Calculated properties

HSE06 on r2SCAN+rVV10 geometries gives HfS2 (P-3m1) with Br on 2.08% of the S sites (6.2×10²⁰ cm⁻³) (bulk layered crystal, periodic array of neutral dopants, at the undoped r2SCAN+rVV10 lattice, no spin-orbit coupling) (remark: this method missed its lab check) an optical effective mass of electrons m*_opt of 0.669 m₀ and a plasma energy E_p without background dielectric screening of 1.13 eV.

HSE06 hybrid DFT gives Pt_{C} in C in Fd3̄m (charge -2, spin 1, about C3v symmetry, nucleus: Pt with 7 C at 1.89 to 2.52 Å, part of the defect and with the most spin) (remark: the ground state is unsure) a net unpaired spin inside the atomic Voronoi polyhedron of 0.635 electrons, a PAW-sphere s spin population of the atom of -0.001 electrons, a PAW-sphere p spin population of the atom of 0.086 electrons and a d-orbital spin population in the atom's PAW sphere of 0.415 electrons.

BEEF-vdW on rev-vdW-DF2 geometries gives an ordered monolayer of the sulfonic acid C8H18O3S (R-SO3H → RSO3* + H*, R = octyl, H* on a surface anion) on bare rutile TiO2(110) (5.23 molecules per nm², 2 per cell) (remark: not checked against measurements; sensitive to the slab's thickness; not every molecule is bonded to the surface; protons moved, so the layer isn't quite the equation's product) a reaction energy per molecule relative to the uncoated surface and gas-phase molecules (negative = favorable) of -1.59 eV.

LAK on r2SCAN geometries gives an O atom (bonded to 3 In and 1 Ga; 2.65 Å from the defect) at interstitial H (charge -1; as H on metal; nearest metals Ga at 1.6 Å, In at 2.0 Å, In at 3.1 Å, In at 3.3 Å and In at 3.4 Å) in amorphous In-Ga-Zn-O (In:Ga:Zn = 4:1:1) (remark: such values missed their lab check; a learned potential made the glass; usually not the lowest form at this charge; includes a lasting rearrangement of the glass) a nuclear quadrupole coupling constant C_Q of ¹⁷O of -2.40 MHz.

LAK on r2SCAN geometries gives an O atom (bonded to 1 In, 2 Ga and 1 Zn; 3.56 Å from the defect) at interstitial H (charge -1; as a hydroxyl; nearest metals Ga at 2.5 Å, In at 2.7 Å, Ga at 2.9 Å, In at 2.9 Å and Ga at 3.1 Å) in amorphous In-Ga-Zn-O (In:Ga:Zn = 2:3:1) (remark: such values missed their lab check; a learned potential made the glass; metals trap two of the electrons, and in HSE06 such forms are almost never as stable as charge +1) a nuclear quadrupole coupling constant C_Q of ¹⁷O of -2.91 MHz.

RPBE gives diffusion of the pair of substitutional Sn and a vacancy on Si sites along the (114)[1-10] symmetric tilt grain boundary in C11b MoSi2 (remark: not checked against measurements; may be too low, as the bulk's cell is small) a migration barrier in the easiest direction minus the bulk's, plus the segregation energy of -1.41 eV.

HISS predicts that the Ti_{Si}-V_{Si} complex in 4H-CSi in P6₃mc (hk configuration on Si sites, total magnetic moment 2 μ_B for q = -2 and 1 μ_B for q = -3) (remark: such values missed their lab check) has a relaxation energy in charge state -2, from the equilibrium geometry of charge state -3 of 0.47 eV, a dimensionless Huang–Rhys coupling constant S for the defect relaxing in charge state -2 from its charge -3 geometry of 7.2, an effective mode energy in charge state -2, one-dimensional -2/-3 configuration coordinate of 59 meV, a relaxation energy in charge state -3, from the equilibrium geometry of charge state -2 of 0.47 eV, a dimensionless Huang–Rhys coupling constant S for the defect relaxing in charge state -3 from its charge -2 geometry of 7.1 and an effective mode energy in charge state -3, one-dimensional -2/-3 configuration coordinate of 60 meV.

HSE06 hybrid DFT gives V_O with 2 N substituting for 2 adjacent O, near the amorphous SiO₂/amorphous InGaZnO₄ interface (6.4 Å into the a-InGaZnO₄ from interface 1) (remark: one site in one model; one charge is only metastable; the defect moves or rebonds away from this site; a nearby site is lower; a lower state of another sort isn't counted; includes a wider rearrangement of the stack; an unsure charge correction; this method missed its lab check) a trap energy E_T − E_V for the +5/+4 transition, with respect to the a-InGaZnO₄ valence band of 4.91 eV.

r2SCAN ΔSCF on r2SCAN+rVV10 geometries predicts that a surface Hf atom (bonded to 4 O, and to 2 O of the adsorbate; 0.8 Å below the adsorbate-free surface's top heavy atom) beside intact adsorbed Mo(CO)6 on bare, unpassivated (001) surface of the monoclinic polymorph of HfO₂ (adsorbed at an areal density of 0.95/nm²) (remark: its lab check passed, but had no case like this; the surface is metastable, as it has a lower form; a bond of the surface opens; less sure for a transition metal in a compound) has an initial-state component of the Hf 4f7/2 binding energy shift with respect to the substrate line of 0.14 eV.

DFT-LDA predicts that polar orthorhombic (Pca21) HfO₂ with Ca on 3.12% of the cation sites and Mo on 3.12% of the cation sites (mechanically free, single Hf₃₀CaMoO₆₄ SQS, monodomain, long axis as 1, polarization as 3, sign of P taken from the fluorite reference) (remark: not checked against measurements) has a d33 piezoelectric coefficient of -2.5 pm/V, a d31 piezoelectric coefficient of -2.3 pm/V, a d32 piezoelectric coefficient of -1.8 pm/V, a d15 piezoelectric coefficient of -1.8 pm/V, a d24 piezoelectric coefficient of 8.0 pm/V and a d33,f of a substrate-clamped film along the c axis of -3.84 pm/V.

RPBE + harmonic transition-state theory on rescaled r2SCAN geometries and vibrations predicts that interstitial F (Fᵢ) diffusion in titanium aluminum carbide Ti₂AlC in P6₃/mmc (direction of minimum diffusion coefficient: [001]) (remark: not checked against measurements; one saddle of the network is mostly a move of host atoms, with an assumed prefactor) has a log10 of the diffusion coefficient in m²/s at 100 °C of -72.1, a log10 of the diffusion coefficient in m²/s at 400 °C of -42.3, a log10 of the diffusion coefficient in m²/s at 800 °C of -28.6, an Arrhenius activation energy E_a of diffusion at 400 °C of 4.94 eV and a common logarithm of the diffusion frequency factor D₀ in m²/s at 400 °C of -5.3.

r2SCAN+rVV10 predicts that the band of the Ge-O stretch of O bonded to Ge and Mo (one mode per cell) at the reacting site after the step MoO2Cl2 → MoO2Cl* + Cl* on bare Ge(100), with buckled dimers (p(2×2)) (1.3 nm² cell) (remark: the product may have lower forms) has a harmonic wavenumber of 488 cm^-1.

LAK on r2SCAN geometries predicts that an O atom (bonded to 1 In and 2 Ga; 3.83 Å from the defect) at interstitial H (charge +1; as a hydroxyl; nearest metals Ga at 2.3 Å, Ga at 2.5 Å, Ga at 2.6 Å, Ga at 3.0 Å and Ga at 3.2 Å) in amorphous In-Ga-O with In:Ga = 1:5 (remark: such values missed their lab check; a learned potential made the glass) has a nuclear quadrupole coupling constant C_Q of ¹⁷O of 4.72 MHz.

HSE06 ΔSCF on r2SCAN+rVV10 geometries predicts that a surface Ga atom (bonded to 3 O, and to N of the adsorbate; 1.3 Å below the adsorbate-free surface's top heavy atom) beside the adsorbed product of the step O-Sn(NMe2)3* + H2O → O-Sn(NMe2)2(OH)* + HNMe2 (earlier: Sn(NMe2)4 binds at O-H and loses NMe2 as HNMe2) on a-InGaZnO₄ with OH coverage of 6.9 nm⁻² (adsorbed at an areal density of 0.86/nm²) (remark: its lab check passed, but had no case like this; one small patch, and a learned potential made the glass; the surface is metastable, as it has a lower form; its calibration, in a metal, may not carry over; the product may have lower forms) has a Ga 2p3/2 binding energy (referenced to the vacuum level of the adsorbate-free surface, calibrated to one measured line) of 1122.15 eV.

r2SCAN meta-GGA gives a Zn atom (bonded to 4 O at 1.96 to 2.00 Å) in amorphous In-Ga-Zn-O (In:Ga:Zn = 3:1:1) (pristine structure from quench run 8) (remark: such values missed their lab check; a learned potential made the glass) a ⁶⁷Zn quadrupolar coupling constant C_Q of 13.2 MHz and an EFG asymmetry parameter η of 0.14.

r2SCAN+rVV10 gives single Sr atom on free-standing monolayer 1H-WS₂ with one S of the top layer substituted by O (remark: this method missed its lab check) an E_sheet + E_free atom − E_sheet+atom at the most stable site of 2.04 eV, a transition-state energy for penetration relative to the free atom of 6.80 eV, an energy change on moving one Sr atom from the bulk to its most stable site of -0.06 eV, an energy of the penetration transition state referenced to bulk Sr of 8.78 eV, a most favorable site energy, adatom on the perfect sheet as reference of -0.78 eV and a transition-state energy of through-layer migration, adatom on the pristine layer as reference of 8.06 eV.

optB88-vdW//rev-vdW-DF2 predicts that SiH₃Cl(ads) → SiH₂Cl(ads) + H(ads) on Si-terminated RhSi(011), MnP structure with axes b < a < c, at an Cl precoverage of 8.8 nm⁻² (A = 1.58 nm²) (remark: the same calculation in rev-vdW-DF2 missed its lab check on clean surfaces' barriers) has an E_a from the adsorbed reactant of 0.69 eV and a transition-state energy referenced to the vapor-phase reactant of 0.32 eV.

r2SCAN+rVV10 predicts that a surface O atom (bonded to 2 H and Al; donating an H bond to O; 0.1 Å below the adsorbate-free surface's top heavy atom) beside intact adsorbed aniline on OH-terminated α-Al₂O₃(0001) with terminal and bridging OH densities of 5.1 and 5.1 nm⁻², respectively (adsorbed at an areal density of 0.73/nm²) (remark: at best metastable, as a reacted form is lower; a bond of the surface opens) has a min. O-H bond distance of 0.97 angstrom, a longest O-H bond distance of 1.01 angstrom, an internuclear distance of the oxygen-aluminum bond of 2.02 angstrom and a H···O hydrogen-bond length (as donor) of 1.69 angstrom.

r2SCAN+rVV10 gives the reaction NH3(g) → NH2* + H* (dissociative adsorption) at two top atoms that face each other across a trough (bare Si and bare Si) on otherwise H-passivated Si(110) surface (surface supercell of 1.25 nm²) a r(N-Si), bond formed, in the product geometry of 1.73 angstrom and a r(H-Si), bond formed, in the product geometry of 1.49 angstrom.

r2SCAN ΔSCF predicts that C on B's site next to Mg on B's site in BN in F-43m (charge 0, atom: C with 4 N at 1.43 to 1.53 Å, part of the defect) (remark: such values missed their lab check) has a C 1s binding energy minus that of carbon substituting for nitrogen in charge state -1 of 8.97 eV, a C 1s initial-state CLS vs. C_N (q = -1) of 9.18 eV and a final-state screening term in ΔE_B(C 1s) relative to C_N(q = -1) of -0.21 eV.

harmonic transition-state theory on rev-vdW-DF2 predicts that the reaction SiI2OC(CH3)(CHC(CH3)(O))* → SiIOC(CH3)(CHC(CH3)(O))* + I* on Sc/Si-terminated ScSi(010) (axes c < a < b) (remark: this method missed its lab check on barriers; further bonds break past the saddle) has a log10(k_1/s⁻¹), forward step, T = 200 °C of 11.2, a log10(k_1/s⁻¹), forward step, T = 300 °C of 11.5, a log10(k_1/s⁻¹), forward step, T = 400 °C of 11.7 and a lg(k_rev/s⁻¹) at 300 °C, site-normalised, unit coverages of 1.4.

r2SCAN-D4/SMD//B3LYP-D4 gives the aqueous cleavage of the Si-O bond of Si(OH)3-OGe(OH)3 (a cluster model of SiGe's oxide) by water (helped by NH3) (3 further explicit waters, etchant at 1 mol/L, associative path) (remark: this method missed its lab check; the change with temperature is unreliable) a log10(k_Eyring/s⁻¹) per bond at 80 °C with 1 mol/L etchant of 4.1.

rev-vdW-DF2 predicts that atomic N on the Ru(10-11) surface (the most weakly bound atom of an adsorbed layer of 10.6 N atoms/nm² (7 per cell), with the others left on the surface, most stable site) (remark: metastable, as a structure with two adatoms bonded lies lower) has a perpendicular height of nitrogen measured from the outermost atoms of the clean surface of 0.86 angstrom, a N–Ru NN distance of 1.99 angstrom, a distance from N to its nearest N neighbor in the adlayer of 2.86 angstrom and an AIM atomic charge q_N of -0.79 e.

r2SCAN meta-GGA predicts that an O atom (bonded to 3 Ga; 3.33 Å from the defect) at interstitial H (charge -1; as a hydroxyl; nearest metals Ga at 2.5 Å, Zn at 2.5 Å, In at 3.0 Å, In at 3.0 Å and Ga at 3.0 Å) in amorphous In-Ga-Zn oxide (In:Ga:Zn = 1:3:6) (remark: such values missed their lab check; a learned potential made the glass; it may ionize in a larger cell; metals trap two of the electrons, and in HSE06 such forms are almost never as stable as charge +1) has a nuclear quadrupole coupling constant C_Q of ¹⁷O of 5.79 MHz and an EFG asymmetry parameter η of 0.27.

r2SCAN meta-GGA gives a silicon monovacancy near the interface of HfSiO₄ with the (001) face of silicon (at a depth of 8.6 Å in the Si from interface 1, between its upper (001) surface and HfSiO₄, site bound to 4 Si) (remark: one site in one model; the defect moves or rebonds away from this site; not converged with the cell's size; the same calculation in HSE06 missed its lab check) a U_eff (q = 0) of 0.35 eV, a U_eff (q = -1) of 0.39 eV and a U_eff (q = -2) of 0.79 eV.

ωB97X-D3(BJ) gives the gas-phase formation of SiCl₃SCH₃ and H₂ from SiHCl₃ and CH₃SH by protonolysis an entropy change of the reaction at 298 K and 1 bar of -41.8 J/(mol K) and a zero-point energy difference (products minus reactants) of -13.1 kJ/mol.

r2SCAN + Kubo-Greenwood on PBEsol geometries predicts that randomly distributed Ir_W substitutional defects in W in Im3̄m (defect-to-lattice-site ratio 3.0:100, frozen ions, orientationally averaged) has a ρ_res of 17.4 uOhm cm and a ρ_res/c (c = defect concentration) of 5.8 μΩ cm per % of sites.

RPBE on rescaled r2SCAN geometries gives a free-standing 0.73 nm diameter [100] nanowire of PdSi in Pnma (16 atoms per repeat, as Pd8Si8, 300 K, current along the wire) (remark: not checked against measurements; partly reconstructed from the ideal cut) a ballistic Landauer conductance at μ − E_F = -0.2 eV of 3.09 G₀, a ballistic Landauer conductance at μ − E_F = -0.1 eV of 3.04 G₀, a ballistic Landauer conductance at μ − E_F = +0.1 eV of 3.30 G₀ and a ballistic Landauer conductance at μ − E_F = +0.2 eV of 2.08 G₀.

harmonic transition-state theory on r2SCAN+rVV10//rev-vdW-DF2 gives SiCl₄* → SiCl₃* + Cl* on Ni/Si-terminated NiSi(111) with 6.9 Cl per nm² already adsorbed (A = 1.16 nm²) (remark: the same calculation in rev-vdW-DF2 missed its lab check on clean surfaces' barriers; the saddle has no imaginary mode on a rigid slab; the saddle is mainly another motion than the bond's breaking; may be too fast, as any rise to the separated fragments isn't counted) a log10(k_1/s⁻¹), forward step, T = 200 °C of -11.6, a log10(k_1/s⁻¹), forward step, T = 300 °C of -7.5, a log10(k_1/s⁻¹), forward step, T = 400 °C of -4.6 and a log10 of the unblocked reaction probability per gas-surface encounter at 300 °C (no blocking by the layer) of -20.1.

ωB97M-V//ωB97X-D3(BJ) gives the product adduct of the vapor-phase abstraction step Ta(CH₃)₃Cl₂ + CF₃ → Ta(CH₂)(CH₃)₂Cl₂ + CHF₃ (in the doublet electronic state) (remark: not checked against measurements) a ΔH(298 K) relative to separated reactants of -49.4 kJ/mol.

r2SCAN meta-GGA gives Ru replacing W at the (103)[010] STGB in C11b WSi₂ (Γ = 1/1.00 atoms/nm²) (remark: not checked against measurements) a min E_seg vs. substitutional solute in bulk WSi₂ (E_seg < 0: segregation favored) of -0.39 eV.

rev-vdW-DF2 predicts that the CCHCH₂CHC/Pt(111) adsorption system has a net atoms-in-molecules (AIM) charge of the adsorbate of -0.27 e, a ΔΦ_ads at an area of 1.29 nm² per adsorbate of -0.83 eV and a highest-frequency harmonic mode of the adsorbate of 3031 cm^-1.